{"formula": "Zn3BeS4", "sg": "I-42m", "xc": "DFT-HSE06", "calculated direct gap E_g^dir [eV]": 4.05}
{"formula": "alpha-CsReO4", "sg": "I41/amd", "xc": "DFT-r2SCAN", "density [g cm⁻³]": 4.94, "decomposition energy (negative if stable) [meV atom⁻¹]": 10, "energy of cohesion [eV/atom]": 5.31, "measured": "CsReO4 (orthorhombic H0_4, Pnma): density 4.99 g/cm³"}
{"formula": "double perovskite Sr2SmSbO6", "xc": "DFT-r2SCAN", "density [g cm⁻³]": 6.21, "decomposition energy (negative if stable) [meV atom⁻¹]": -42, "measured": "Sr2SmSbO6 (tetragonal): density 6.26 g/cm³"}
{"formula": "CaZrGe2O7", "sg": "C2", "case": "Vac_O center", "xc": "the study of a defect (r2SCAN, against HSE06's band edges)", "energy of formation of the defect with the Fermi energy at the gap centre, in the growth limit that favours it [eV]": 1.27}